Simulation summary

r²SCAN predicts that the DyPS₄ (112) surface (I4₁/acd, no. 142) (top layer S, then half a layer of S and S, from the bulk band edges) (remark: 4f levels left out) has an IP of 6.84 eV. r²SCAN gives the La₃CoAlS₇ (10-10) surface (P6₃, no. 173) (top layer S, then LaS, from the bulk band edges) an IP of 5.44 eV.